When orthorhombic HfO2 [Pca2_1] (-2.25% [001] uniaxial strain) is calculated with mBJ (remark: doubtful), the mean electron mass is 2.11 m_e.
When 2H-SrNiO3 is calculated with HSE06, the mean electron mass is 1.26 m_e.
When tetragonal PbTiO3 [P4mm] (+1.5% [110]/[001] shear strain) is calculated with HSE06 (remark: doubtful), the mean electron mass is 1.01 m_e.
We ran TASK on hexagonal Bi2Si3Se9 [P6_3/m] and found that its mean electron mass is 0.73 m_e.
We ran LDA on orthorhombic ScSbTe3 [Cmc2_1] and found that its mean electron mass is 0.28 m_e.
We ran r²SCAN on CdGaSbS [R3m] and found that its mean electron mass is 0.09 m_e.
When zincblende BeS [F-43m] (-1% (001) biaxial strain) is calculated with HSE06, the mean electron mass is 0.35 m_e.
We ran LDA on monoclinic C10H6Tl2F4N4 [C2/m] (under 1 GPa pressure) and found that its mean electron mass is 1.80 m_e.
When alpha-CaF2 (+1.5% (110) biaxial strain) is calculated with LDA, the mean electron mass is 0.54 m_e.
When orthorhombic ordered Sn0.5Ge0.5O2 [Cmmm] is calculated with PBEsol, the mean electron mass is 0.19 m_e.
When hexagonal CaMgPH [P6_3mc] is calculated with MS-B86bl, the mean electron mass is 0.54 m_e.
When wadsleyite (Mg2SiO4) is calculated with r²SCAN, the mean electron mass is 0.40 m_e.
We ran r²SCAN on cubic NaAc2FeO6 [Fm-3m] (remark: not the ground state) and found that its mean electron mass is 1.44 m_e.
When tetragonal ordered CdS0.25Se0.5Te0.25 [P-4m2] (-1% [001] uniaxial strain) is calculated with PBEsol, the mean electron mass is 0.05 m_e.
When YInPb2O7 [Imma] is calculated with optB88-vdW, the mean electron mass is 0.17 m_e.
When monoclinic C6H2Cl2O4 [P2_1/c] (-1% (001) biaxial strain) is calculated with rVV10, the mean electron mass is 2.91 m_e.
We ran PBEsol on tetragonal Zn2HgS2Te [I-4m2] (under 1.5 GPa pressure) and found that its mean electron mass is 0.07 m_e.
When rhombohedral FrCrTe2 [R-3m] is calculated with r²SCAN, the mean electron mass is 0.26 m_e.
We ran r²SCAN on tetragonal ordered W0.75Mo0.25O3 [I4mm] (under 9 GPa pressure) (remark: doubtful) and found that its mean electron mass is 0.26 m_e.
We ran r²SCAN on tetragonal ordered Cd0.8Zn0.2Se [I-4] (-3.6% (001) biaxial strain) and found that its mean electron mass is 0.10 m_e.
We ran r²SCAN on rhombohedral Ba2BiI [R-3m] and found that its mean electron mass is 0.40 m_e.
When tetragonal Y2SeO6 [I-42m] (-1% (110) biaxial strain) is calculated with PBEsol, the mean electron mass is 0.75 m_e.
When Cd3STe2 [Imm2] (-3% biaxial strain in the (001) plane) is calculated with SOGGA, the mean electron mass is 0.07 m_e.
We ran r²SCAN on TlNO2 [P3121] (+2.4% biaxial strain in the (0001) plane) and found that its mean electron mass is 1.20 m_e.
When C16H10HgN4S4 [C2] is calculated with LDA, the mean electron mass is 0.76 m_e.
When Cd3MgS2Te2 [Pmm2] is calculated with BLYP+D3, the mean electron mass is 0.11 m_e.
When tetragonal AgGaS2 (biaxially strained by +1.6% in the (100) plane, cell otherwise fixed) is calculated with SG4, the mean electron mass is 0.14 m_e.
When SnTeS4 [P2/m] is calculated with r2SCAN+D3(BJ), the mean electron mass is 0.42 m_e.
When tetragonal NaClF [I4/mmm] (+0.8% (110) biaxial strain) is calculated with PBEsol, the mean electron mass is 0.90 m_e.
When Hg2Cd5S7 [I-4m2] is calculated with r²SCAN, the mean electron mass is 0.12 m_e.
When monoclinic C4Te6 [P2_1/c] is calculated with MGGAC, the mean electron mass is 0.74 m_e.
We ran PBEsol+D3(BJ)-ATM on tetragonal LaBi2O4Cl [P4/mmm] (+1% (001) biaxial strain) and found that its mean electron mass is 0.26 m_e.